diamond cubic Si (Fd-3m), Sn on Si's site next to interstitial N, charge +1, Cs symmetry, local vibrational mode: the 2nd highest of 3; RPBE at r2SCAN's lattice (remark: the structure may be metastable in r2SCAN); harmonic frequency calculated in the 64-atom host supercell with one k-point 779 cm^-1
Q³ α-cristobalite SiO2(101) surface (4.9 SiOH nm⁻²), band of the bend of NH bonded to Hf and N (mixed with the twist of NH2 bonded to Hf and N; the higher in wavenumber of 2 such; one mode per cell) at the reacting site after the step O-HfCl3* + N2H4 → O-HfCl2(NHNH2)* + HCl (earlier: HfCl4 binds at O-H and loses Cl as HCl), 1.6 nm² cell; rev-vdW-DF2 (remark: such values missed their lab check in r2SCAN+rVV10; the product may have lower forms); harmonic frequency 1307 cm^-1